Computed values

crystal & space group & case & method & remark & result & expt. \\
\hline
LaTiTaO$_6$ & P$\bar{3}$1c, no. 163 & - & HSE06 hybrid DFT & - & calculated smallest direct gap 5.282 eV & - \\
InAl4P3Bi2 & R3m & - & SCAN0 & - & calculated smallest direct gap 1.147 eV & - \\
BaAgAuF6 & C2 & +4.5% shear strain between [001] and [010] & HSE06 hybrid DFT & - & calculated smallest direct gap 2.738 eV; strain energy -0.114 meV per atom; stress in shear -0.041 GPa & - \\
ScInAl2N4 & C2/m & +1.6% biaxial strain in the (100) plane, other dimensions held & GW (G0W0@r2SCAN) & - & calculated smallest direct gap 3.509 eV & - \\
ZrSnPtS6 & P3m1 & - & rev-vdW-DF2 & - & calculated smallest direct gap 1.136 eV & - \\
Al3P2As & P3m1 & -0.75% uniaxial strain along [1-100] & WC & - & calculated smallest direct gap 2.322 eV & - \\
MgAl$_2$HfO$_6$ & R3, no. 146 & - & BLYP & - & calculated smallest direct gap 5.220 eV & - \\
Mg$_2$HgZn$_3$Se$_6$ & P3m1, no. 156 & - & N12-SX & - & calculated smallest direct gap 1.432 eV & - \\
ilmenite-type ZnTiO$_3$ & R$\bar{3}$, no. 148 & +2.25% uniaxial strain along [0001], other dimensions held & DFT (PBEsol) & - & calculated smallest direct gap 3.067 eV & unstrained ZnTiO3 (R-3): band gap = 3.06 eV \\
ScAl$_3$Ga$_2$N$_6$ & P3m1, no. 156 & - & DFT (PBEsol) & - & calculated smallest direct gap 2.981 eV & - \\
Be$_2$Zn$_3$CdSe$_2$Te$_4$ & C2, no. 5 & +2% uniaxial strain along [100], other dimensions held & r2SCAN meta-GGA & - & calculated smallest direct gap 1.743 eV & - \\
SrP3 & C2/m & - & DFT-LDA & - & calculated smallest direct gap 0.781 eV & - \\
orthorhombic SnS & Pnma, no. 62 & +2% biaxial strain in the (100) plane & DD-RSH-CAM & doubtful: the result may owe much to the strain of another method's geometry & calculated smallest direct gap 1.692 eV & unstrained SnS (orthorhombic, Pnma): smallest direct gap = 1.3 eV (approximate) \\
PCl$_3$ & P6$_3$, no. 173 & at 1 GPa & N12-SX & - & calculated smallest direct gap 5.167 eV & - \\
CuAl$_2$PSe$_2$ & I$\bar{4}$m2, no. 119 & - & HSE06 hybrid DFT & - & calculated smallest direct gap 2.085 eV; harmonic mean of the directional hole effective masses 0.477 m0 & - \\
TlScF6 & R-3 & at 20 GPa & HISS & - & calculated smallest direct gap 7.698 eV & - \\